Simulation summary

## InGa2P2As in Imm2, (100) surface, 6.1 Å film
HSE06@PBE results
computed band gap: 1.1 eV